First-principles data

Formula, Space group, Functional, Result
Nb3VO10, P1, r2SCAN, mean distance from V to its 6 nearest neighbours 1.922 Å
Nb2Ta2VAl, "C2/m, #12", r2SCAN, mean distance from V to its 6 nearest neighbours 2.572 Å; mean distance from Ta to its 6 nearest neighbours 2.636 Å
NbV3O10, "P1, #1", r2SCAN, mean distance from V to its 6 nearest neighbours 1.937 Å
VP4, "C2/c, #15", r2SCAN, mean distance from V to its 6 nearest neighbours 2.379 Å
Ta3V2S8, C2/m, r2SCAN, mean distance from V to its 6 nearest neighbours 2.475 Å; mean distance from Ta to its 6 nearest neighbours 2.486 Å
Nb2TaV2Al, C2/m, r2SCAN, mean distance from V to its 6 nearest neighbours 2.545 Å; mean distance from Ta to its 6 nearest neighbours 2.589 Å
Nb3VSe8, "Imm2, #44", rVV10, mean distance from V to its 6 nearest neighbours 2.569 Å
VAs4, C2/c, r2SCAN, mean distance from V to its 6 nearest neighbours 2.486 Å
WV3Se8, "Cm, #8", rev-vdW-DF2, mean distance from V to its 6 nearest neighbours 2.490 Å
NbVO5, "P-1, #2", r2SCAN, mean distance from V to its 6 nearest neighbours 1.915 Å
NbV3S8, "Imm2, #44", r2SCAN+D3(BJ), mean distance from V to its 6 nearest neighbours 2.370 Å
ordered W0.5Mo0.5VSe4, "Cm, #8", rev-vdW-DF2, mean distance from V to its 6 nearest neighbours 2.484 Å; mean distance from Mo to its 6 nearest neighbours 2.546 Å
CoMnVS4, Cm, PBEsol, mean distance from V to its 6 nearest neighbours 2.340 Å; mean distance from Mn to its 6 nearest neighbours 2.303 Å
V2CdBr6, C2/m, r2SCAN+D3(BJ), mean distance from V to its 6 nearest neighbours 2.647 Å